Computed values

compound; symmetry; case; functional; remark; result; experiment
WMoC2; P-3m1; (10-10) surface, 7.6 Å film; PBE; -; γ_surf 2.32 J/m2; -
monoclinic As4S3Se3; Cm; -; GLLB-SC; doubtful; directionally averaged hole effective mass (harmonic mean) 0.762 m0; -
trigonal Ga6PAs5; P3m1; Zn atom occupying a Ga lattice site (site 1 of 6), 1 of 18 replaced; r2SCAN; -; "computed widest DOS gap near the Fermi level EF 1.117 eV; computed HOMO-LUMO gap 0.000 eV"; -
trigonal TaMoSSe3; P3m1; Br atom occupying a S lattice site, 1 of 4 replaced; r2SCAN; doubtful: it includes the strain energy of another functional's geometry; substitution energy E_sub 0.89 eV; -
cubic In(110) slab; Im-3m; 7.9 Å thick; PBEsol; -; electron work function 4.04 eV; In (I4/mmm): work function 4.09 eV (polycrystal, photoelectric effect)
hexagonal ZrMoSe4; P-6m2; neutral O interstitial, 24-site supercell; GFN1-xTB (tight binding); doubtful: it relaxed to a cell whose proportions differ from the given one's by over 8%; N(E) within ~0.4 eV of EF 0.294 states/eV per atom; -
monoclinic HfZrO4(001) slab; P21/c; 8.1 Å thick; PBE; -; γ_surf 1.36 J/m2; -
rhombohedral TiTaC2; R-3m; Zr atom occupying a Ta lattice site, 1 of 8 replaced; PBEsol; -; substitution energy E_sub -0.37 eV; -
orthorhombic As; -; -; rev-vdW-DF2; -; N(E) within ~0.2 eV of EF 0.066 states/eV per atom; -
trigonal LaTiTaO6(11-20) slab; P312; 10.5 Å thick; optB86b-vdW; -; CBM depth below vacuum 4.09 eV; -
orthorhombic NiBiP(100) slab; Pca21; 9.0 Å thick; r2SCAN; -; N(E) within ~0.2 eV of EF 0.425 states/eV per atom; -
cubic CsRbPtCl6(110) slab; F-43m; 7.4 Å thick; HSE06@PBE; -; computed minimum direct energy gap 3.577 eV; -
tetragonal HfTa2NbC4; I4/mmm; neutral Nb on the Ta site, 32-atom cell, μi = μi(pure element); MACE-MPA-0 (machine-learned potential); -; formation energy 0.23 eV; -
orthorhombic VCoSi(010) slab; Pnma; 7.0 Å thick; LDA; -; N(E) within ~0.2 eV of EF 1.281 states/eV per atom; -
rhombohedral BiSbSe3; R3m; -; PET-OMat-S+D3(BJ) (machine-learned potential); -; bulk modulus K 39 GPa; -
trigonal Ge2P2Te; P-3m1; free-standing 2D crystal, number of layers: 3; LDA; -; electron work function 5.21 eV; -
cubic Ag8S3O; F-43m; -; PBE+D3(BJ); doubtful: it includes the strain energy of another functional's geometry; excess enthalpy over a mechanical mixture of Pn-3m Ag2O and Pn-3m Ag2S 25.53 meV per atom; -
monoclinic GeSiO4(001) slab; P2/c; 4.7 Å thick; HSE06@PBE; -; ionization energy 9.07 eV; -
cubic Sc3AlN4; P-43m; -; r2SCAN; -; a-axis lattice constant 4.756 Å; -
monoclinic ScMnAu4(010) slab; C2/m; 7.2 Å thick; MACE-MPA-0 (machine-learned potential); -; γ_surf 1.23 J/m2; -
tetragonal SnO2; I-4; -; LDA; doubtful: it includes the strain energy of another functional's geometry; enthalpy of formation -1.51 eV atom⁻¹; SnO2 (tetragonal, P42/mnm): formation enthalpy -580.7 kJ/mol, or -2.006 eV/atom (298 K)
monoclinic Sc2Nb2Al3GaSb4; Cm; -; PBE; doubtful: it includes the strain energy of another functional's geometry; excess enthalpy over a mechanical mixture of Amm2 ScNbGa2Sb2 and Amm2 ScNbAl2Sb2 16.73 meV per atom; -
2H-WS2; P63/mmc; vanadium atom occupying a W lattice site, (0001)-oriented, in-plane biaxial strain of +4.5%, 1 of 8 sites doped; GFN1-xTB (tight binding); -; "computed widest DOS gap near the Fermi level EF 0.454 eV; computed HOMO-LUMO gap 0.000 eV"; undoped WS2 (2H, P63/mmc): band gap 1.35 eV (bulk)
Bi2Sb2S3Te3; -; Ti atom occupying a Sb lattice site (6-fold site) in a sheet, 1 of 4 replaced; HSE03; -; "computed HOMO-LUMO gap 1.034 eV; largest local spin magnetic moment μ_spin 0.848 Bohr magnetons"; -
orthorhombic TiO2; Pnma; vanadium atom occupying a Ti lattice site, 1 of 8 replaced; WC; -; "total magnetization of the cell 1 Bohr magnetons; largest local spin magnetic moment μ_spin 0.830 Bohr magnetons"; -
monoclinic GeBiTe2(110) slab; P2/m; 6.2 Å thick; PBEsol; -; electron work function 4.33 eV; -
orthorhombic RuRhCoAl3(010) slab; Amm2; 8.3 Å thick; PBE; -; electron work function 4.58 eV; -
AlB2-type ZrB2; P6/mmm; (11-20) surface, 7.8 Å film; PBE; -; computed band gap 0.00 eV; -
monoclinic YScN2; C2/m; neutral interstitial Y, 32-site supercell; PBE; -; maximum host-atom displacement 2.027 Å; -
monoclinic InGaBAl3P6; Cm; -; HSE06@PBE; -; computed band gap 1.21 eV; -
rhombohedral GeSb2Se4; R3m; free-standing 2D crystal, layer number N = 1; r2SCAN+rVV10; doubtful: it includes the strain energy of another functional's geometry; enthalpy of formation -0.19 eV atom⁻¹; -
HfO2; -; thin (100)-oriented layer, thickness ≈ 8 Å; PBEsol; -; "a-axis lattice constant 5.025 Å; unit-cell edge length b 5.046 Å; average nearest-neighbour interatomic distance 1.990 Å; thickness between the outermost atoms 7.238 Å"; -